First-principles data

Sc6SeO12 (space group R-3)
functional: r2SCAN
V/N: 10.9 Å3/atom

TlBiCdCl6 (space group P-31c)
functional: r²SCAN+rVV10
V/N: 31.0 Å3/atom

Cu5Zn (space group P-62m)
functional: r2SCAN
G: 52.7 GPa
E: 142 GPa
Poisson's coefficient ν: 0.35
D_calc: 9.03 g/cm^3
bulk modulus: 154 GPa
universal anisotropy index A^U: 0.45

Sc3AuC (space group P-6)
functional: r2SCAN
dip position in the reflection spectrum: 400 nm
minimum reflectance of the dip: 33 %

V2Ni3Ge (space group P63/mmc)
functional: r2SCAN
calculated band-gap energy: 0.00 eV

Cs4OBr2 (space group I4/mmm)
functional: r²SCAN+rVV10
abs(C_Q) for Br: 21.5 MHz
highest pure quadrupole resonance frequency of bromine: 10.8 MHz

SrAlF6 (space group R-3m)
functional: HSE06
size of the largest magnetic moment inside any fluorine atomic sphere: 0.16 μ_B

YbNiH3 (space group Pm-3m)
functional: r2SCAN
remark: metallic, and in good metals electrons carry most of the heat
bulk-to-shear modulus ratio: 1.93
compressional wave velocity: 4.59 km/s
transverse elastic wave velocity v_t: 2.54 km/s
v_m: 2.83 km/s
Θ_D: 413 K
κ_L,min: 1.3 W/(m K)

ThNH (space group F-43m)
functional: r2SCAN
m*_DOS (electrons): 2.3 m_e
effective density of states in the conduction band at 300 K: 8.9e+19 cm⁻³
energy difference between the first and second conduction bands: 1.62 eV
hole effective mass m_h*: 0.74 m_e
m*_DOS,h: 3.4 m_e
N_v at 300 K: 1.6e+20 cm⁻³

VRuRhZn (space group F-43m)
functional: r2SCAN
bulk modulus: 244 GPa

TlGeSbSe3 (space group P21/m)
functional: r²SCAN+rVV10
mean Bader charge on thallium atoms: 0.56 e
mean Bader charge on germanium atoms: 0.56 e
mean Bader charge on antimony atoms: 1.05 e
mean Bader charge on selenium atoms: -0.72 e

SrRhAl9 (space group P63/mmc)
functional: r2SCAN
G: 33.0 GPa
E: 86.9 GPa
Poisson's coefficient ν: 0.32
D_calc: 3.54 g/cm^3
bulk modulus: 76.8 GPa
universal anisotropy index A^U: 1.5

SrPuO2(TeO3)2 (space group C2/m)
functional: r²SCAN+rVV10
hole effective mass along the b axis: 9.0 m_e
hole effective mass at 19° from the normal to the bc plane: 26 m_e
m_h* (19° from c): 42 m_e

YZr (space group Cmcm)
functional: r2SCAN
electronic density of states at the Fermi level N(E_F): 1.01 per eV per atom

LiCmTiO4 (space group P4/nmm)
functional: r2SCAN
distance to the convex hull: 21 meV/atom
energy of cohesion: 6.28 eV per atom
D_calc: 7.32 g/cm^3
total magnetization: 0.00 μB per formula unit
E_form (SOC): -3.215 eV per atom

Y2Co3Ru (space group P63/mmc)
functional: r2SCAN
C_abs/V of a small sphere in water (400–700 nm): 11 μm²/μm³
C_abs/V of a small sphere in water (700–1350 nm): 4.3 μm²/μm³